## Pb5As3H (space group P63/mcm)
PBEsol results
density: 9.805 g/cm³
mean distance to the nearest neighbour: 2.912 Å
lattice constant a: 8.802 Å
lattice constant c: 6.370 Å
mean distance from the Pb site to its first shell of neighbours: 3.234 Å

## CoPtAl5 (space group Cm)
PBEsol results
density: 6.485 g/cm³
mean distance to the nearest neighbour: 2.529 Å
lattice constant a: 8.800 Å
lattice constant b: 2.801 Å
lattice constant c: 8.093 Å
β of the conventional cell: 93.16 °

## Rb4TiSe4 (space group P-43m)
PBEsol results
density: 3.683 g/cm³
mean distance to the nearest neighbour: 2.846 Å
lattice constant a: 6.827 Å
mean distance from the Rb site to its 10 nearest neighbours: 3.675 Å

## Li2TaNbO6 (space group R3), R3 ordering, 60% unlike pairs
LDA results
density: 5.918 g/cm³
mean distance to the nearest neighbour: 1.898 Å
lattice constant a: 5.154 Å
lattice constant c: 28.09 Å